Computed values

According to HSE06, an iridium substitutional on hafnium in monoclinic HfO₂ has a d_min(Ir–O), q = +3 of 1.84 Å, an iridium displacement from the lattice site in the +3 charge state of 0.04 Å, a d_min(Ir–O), q = +2 of 1.85 Å, an iridium displacement from the lattice site in the +2 charge state of 0.25 Å, a d_min(Ir–O), q = +1 of 1.95 Å and an iridium displacement from the lattice site in the +1 charge state of 0.07 Å. According to HSE06, an iridium substitutional on gallium in ZnInGaO₄ (R3m) has a d_min(Ir–O), q = +3 of 1.84 Å, an iridium displacement from the lattice site in the +3 charge state of 0.12 Å, a d_min(Ir–O), q = +2 of 1.89 Å, an iridium displacement from the lattice site in the +2 charge state of 0.01 Å, a d_min(Ir–O), q = +1 of 1.91 Å and an iridium displacement from the lattice site in the +1 charge state of 0.11 Å.